DFT results

Task: estimate the r²SCAN+D3(BJ) result for CdMgO7Zn5 (No. 160).
Answer: ΔE_f -1.72 eV atom⁻¹

Q: What does DFT (r2SCAN) give for cadmoselite (cadmium selenide) (remark: doubtful: it includes the strain energy of another functional's geometry)?
A: The ΔE_f is -0.75 eV atom⁻¹.
In experiments on it, the formation enthalpy is -144.8 kJ/mol, or -0.7504 eV/atom.

Task: estimate the DFT-PBEsol result for Au2SiTe4Zn (No. 121).
Answer: ΔE_f -0.06 eV atom⁻¹

Task: estimate the MACE-MPA-0 (machine-learned potential) result for Al3AsBi3In (No. 38).
Answer: ΔE_f -0.03 eV atom⁻¹

Q: What does rev-vdW-DF2 give for cobalt monosulfide (CoS) (No. 216)?
A: The ΔE_f is -0.44 eV atom⁻¹.
Experiment gives CoS (β, P63/mmc) a formation enthalpy of -19.8 kcal/mol (298 K).

Task: estimate the optPBE-vdW result for MgScNi (I4mm).
Answer: ΔE_f -0.29 eV atom⁻¹

Q: What does DFT (r2SCAN) give for Ba2BrI3O8 (No. 5)?
A: The ΔE_f is -1.05 eV atom⁻¹.

Q: What does DFT (r2SCAN) give for BaCu2S4V (No. 23)?
A: The ΔE_f is -1.10 eV atom⁻¹.

Q: What does BLYP give for Ag3CuNb2 (No. 187) (remark: doubtful: it includes the strain energy of another functional's geometry)?
A: The ΔE_f is 0.27 eV atom⁻¹.

Task: estimate the r²SCAN+rVV10 result for In4Ni2Y (No. 139).
Answer: ΔE_f -0.11 eV atom⁻¹

Task: estimate the DFT-PBEsol result for Zr4PdZn (Cmmm).
Answer: ΔE_f -0.34 eV atom⁻¹

Task: estimate the r²SCAN+rVV10+SOC result for Pb2SSe2Zn (No. 156).
Answer: ΔE_f -0.50 eV atom⁻¹

Q: What does hybrid DFT (HSE06) give for HfV2SiC4 (P3m1)?
A: The ΔE_f is 0.01 eV atom⁻¹.

Q: What does DFT (LDA) give for Hg3ZnSe4 (I-42m)?
A: The ΔE_f is -0.30 eV atom⁻¹.

Q: What does DFT-PBEsol give for Sr2Au2AsPO8 (Amm2)?
A: The ΔE_f is -1.78 eV atom⁻¹.

Q: What does SCAN+rVV10 give for PbSTe (No. 186)?
A: The ΔE_f is -0.02 eV atom⁻¹.

Q: What does DFT-PBEsol give for As2CNV4 (No. 164)?
A: The ΔE_f is -0.76 eV atom⁻¹.

Q: What does OFR2 give for AlBSe4Zn (No. 82)?
A: The ΔE_f is -0.59 eV atom⁻¹.

Task: estimate the PET-OMat-S (machine-learned potential) result for Al2C (P-3m1).
Answer: ΔE_f 0.21 eV atom⁻¹

Task: estimate the DFT (r2SCAN) result for AlO4Zn3 (No. 121).
Answer: ΔE_f -1.89 eV atom⁻¹

Task: estimate the MACE-MPA-0 (machine-learned potential) result for Al2MgPt2Y (No. 164).
Answer: ΔE_f -0.99 eV atom⁻¹

Task: estimate the hybrid DFT (HSE06) result for AuCuHf2Zr8 (No. 139).
Answer: ΔE_f -0.08 eV atom⁻¹

Task: estimate the DFT (LDA) result for CaS3Sr2 (No. 164).
Answer: ΔE_f -2.32 eV atom⁻¹

Q: What does DFT (LDA) give for HfPbGe2O8 (Cmm2) (remark: doubtful: it includes the strain energy of another functional's geometry)?
A: The ΔE_f is -2.25 eV atom⁻¹.

Task: estimate the r²SCAN+rVV10 result for BiLaO6Rh (No. 149).
Answer: ΔE_f -1.77 eV atom⁻¹

Q: What does AM05 give for Ti2PdSb3 (P-4m2)?
A: The ΔE_f is -0.46 eV atom⁻¹.

Task: estimate the SCAN result for Ga2SeTe (No. 160) (remark: doubtful: it includes the strain energy of another functional's geometry).
Answer: ΔE_f -0.47 eV atom⁻¹

Task: estimate the DFT-PBEsol result for NbSiC2 (R3m).
Answer: ΔE_f 0.12 eV atom⁻¹

Task: estimate the MS2 result for AlTiZn (No. 187).
Answer: ΔE_f -0.33 eV atom⁻¹

Task: estimate the MS-PBEl result for KLa2F7 (Cmmm) (remark: doubtful: it includes the strain energy of another functional's geometry).
Answer: ΔE_f -3.77 eV atom⁻¹

Q: What does DFT (r2SCAN) give for AsBi3Ga4 (No. 160)?
A: The ΔE_f is -0.08 eV atom⁻¹.

Task: estimate the r²SCAN+D4 result for AuKRbSb (No. 11) (remark: doubtful: it includes the strain energy of another functional's geometry).
Answer: ΔE_f -0.57 eV atom⁻¹